TiW (Cmmm, #65), (010) surface plane, 11.3-Å-thick slab by r²SCAN → surface energy 2.6 J/m^2
KYF₄ (R3̄m, #166), (112̄0) surface plane, 4.0-Å-thick slab by r2SCAN+SOC → surface energy 0.4 J/m^2
Ti2NbAl3 (P-3m1), (10-10) surface, 7.8 Å film by GGA-PBE (remark: doubtful: it includes the strain energy of another functional's geometry) → surface energy 1.8 J/m^2
Cs2MgCdBr6 (P-3m1), (10-10) surface, 13.1 Å film by GGA-PBEsol → surface energy 0.1 J/m^2